| crystal | case | theory | remark | eigenvalue of A(¹H) closest to zero [MHz] | intermediate-magnitude principal value of the ¹H hyperfine tensor [MHz] | largest-magnitude principal value of the ¹H hyperfine tensor [MHz] |
|---|---|---|---|---|---|---|
| monoclinic ZrO2 | yttrium-for-zirconium substitution complexed with the hydrogen interstitial, charge +1, spin 1/2, about C1 symmetry, nucleus: H with 1 O at 0.98 Å and 1 Zr at 2.35 Å, part of the defect, 2.93 Å from the atom with the most spin | HSE06 | a lower, rearranged state exists | -1.55 | -2.92 | 3.59 |